Simulation summary

Q: What does PBEsol ΔSCF on r2SCAN+rVV10 geometries give for a surface Al atom (bonded to 3 O, and to N of the adsorbate; 0.4 Å above the adsorbate-free surface's top heavy atom; one of 2 alike) beside the adsorbed product of the step Hf(NEtMe)4 → Hf(NEtMe)3* + NEtMe* on clean (0001) face of Al$_2$O$_3$ in the alpha phase (coverage = 0.73/nm2) (remark: its lab check passed, but had no case like this; its calibration, in a metal, may not carry over; the product may have lower forms)?
A: The Al 2p3/2 core-electron binding energy (CEBE) from the adsorbate-free substrate's vacuum level on a scale anchored to one measured line is 78.01 eV.